We ran RPBE//r2SCAN+rVV10 on the ligand transfer F* + AlCl(CH3)2 → CH3* + AlFCl(CH3), which hands CH3 to a top Al atom (originally bonded to 6 F; already with 2 CH3 in place of as many F) on α-AlF3(01-12) at its sixfold site (1.92 nm² cell) (remark: not checked against measurements) and found that its ΔE_ads before reaction (negative if bound) is -0.88 eV.

When a pair made of an yttrium dopant on a zirconium site and a carbon dopant on an oxygen site in ordered Hf0.5Zr0.5O2 (No. 7) (polar orthorhombic phase, Hf and Zr in alternate (001) planes, charge +2, spin 1/2, on the O site with 2 Hf and 2 Zr at a mean 2.19 Å, about C1 symmetry, nucleus: Zr with 6 O at 2.06 to 2.19 Å and 1 C at 2.34 Å, 2.34 Å from the atom with the most spin) is calculated with HSE06 (remark: the isotropic part is numerically unsure by about 3 MHz; the isotropic part lacks core polarization), the ⁹¹Zr Fermi contact term A_iso is 0.62 MHz.

We ran HSE06 on an Al vacancy near the interface of pseudomorphic Al0.5Ga0.5N on GaN(0001) (1.0 Å into the Al0.5Ga0.5N from interface 2, the N face, (000-1), of GaN against Al0.5Ga0.5N, at a site bonded to 4 N) (remark: one site in one model; the defect moves or rebonds away from this site) and found that its total spin magnetization in charge state +3 is 0.00 Bohr magnetons and its closest N–N distance across the vacancy at charge +3 is 1.26 Å.

When the B_Si point defect near the interface of SiO2 on Si3N4 (at a depth of 0.8 Å in amorphous SiO2 from interface 2, with 1 N and 3 O nearest neighbors) is calculated with HSE06 (remark: one site in one model; this method missed its lab check), the effective Hubbard correlation energy U of the defect at charge 0 is 0.93 eV.